## Pd (Fm-3m), O trapped at a vacancy, vacancies in equilibrium, under 1 bar each of H2O and H2, if no compound forms
r²SCAN+rVV10 on rescaled r²SCAN geometries results
remark: not checked against measurements; run without spin, though r2SCAN would give the crystal moments
log10 of the oxygen solubility (atoms per host atom) at 100 °C: -45.5
log10 of the oxygen solubility (atoms per host atom) at 400 °C: -25.7
log10 of the oxygen solubility (atoms per host atom) at 800 °C: -16.4

## Pt (platinum) (No. 225), vacancy-trapped oxygen, exposed to H₂O and H₂ at 1 bar each, equilibrium vacancy population, compound formation suppressed
r²SCAN+rVV10 on rescaled r²SCAN geometries results
remark: not checked against measurements; run without spin, though r2SCAN would give the crystal moments
log10 of the oxygen solubility (atoms per host atom) at 100 °C: -47.3
log10 of the oxygen solubility (atoms per host atom) at 400 °C: -26.8
log10 of the oxygen solubility (atoms per host atom) at 800 °C: -17.1

## W (wolfram) (No. 223), vacancy-trapped oxygen, the lowest of the inequivalent W sites, vacancies in equilibrium, under 1 bar of O2, if no compound forms
r2SCAN results
remark: not checked against measurements
log10 of the oxygen solubility (atoms per host atom) at 100 °C: -27.0
log10 of the oxygen solubility (atoms per host atom) at 400 °C: -16.8
log10 of the oxygen solubility (atoms per host atom) at 800 °C: -12.0

## Cu (Fm-3m), O trapped at a vacancy, vacancies in equilibrium, under 1 bar each of H2O and H2, if no compound forms
RPBE on rescaled r²SCAN geometries results
remark: not checked against measurements
log10 of the oxygen solubility (atoms per host atom) at 100 °C: -38.7
log10 of the oxygen solubility (atoms per host atom) at 400 °C: -21.8
log10 of the oxygen solubility (atoms per host atom) at 800 °C: -13.8

## Os (osmium) (No. 194), Oᵢ center, H₂O/H₂ atmosphere at 1 bar per gas, in the absence of compound formation
r2SCAN results
remark: this method missed its lab check on heats of solution
log10 of the oxygen solubility (atoms per host atom) at 100 °C: -68.1
log10 of the oxygen solubility (atoms per host atom) at 400 °C: -38.8
log10 of the oxygen solubility (atoms per host atom) at 800 °C: -25.0

## Ir (Fm-3m), interstitial O, under 1 bar of O2, if no compound forms
r2SCAN results
remark: this method missed its lab check on heats of solution
log10 of the oxygen solubility (atoms per host atom) at 100 °C: -35.5
log10 of the oxygen solubility (atoms per host atom) at 400 °C: -21.8
log10 of the oxygen solubility (atoms per host atom) at 800 °C: -15.4